DFT results

The La_Cd defect in wurtzite cadmium(II) sulfide (under the most favourable growth conditions for the dopant, Δμ_La = -3.97 eV and Δμ_Cd = 0 eV relative to the elemental phases) was studied in r2SCAN+rVV10 with HSE06 band edges + a hydrogenic model with r2SCAN's band mass (remark: not checked against measurements), where its formation energy at the VBM for charge state 0 equals 1.68 eV.